Calculated properties

crystal; symmetry; case; functional; substitution energy [eV]
Zn2HfO4; C2/m, No. 12; zinc-site antimony, 1 out of 10; r2SCAN+D3(BJ)-ATM; 3.20